{"formula": "diamond cubic Si", "case": "Ru interstitial defect, charge -1, spin 1/2, about D2d symmetry, nucleus: Si with 4 Si at 2.31 to 2.38 Å and 1 Ru at 2.44 Å, 2.44 Å from the atom with the most spin, mean of 4 alike", "xc": "HSE", "N↑ − N↓ in the atom's Voronoi cell [electrons]": 0.056, "l = 0 projected spin population in the atom's PAW sphere [electrons]": 0.001, "p-projected spin magnetization within the atom's PAW sphere [electrons]": 0.026, "atomic d spin population ρd (PAW sphere) [electrons]": -0.001}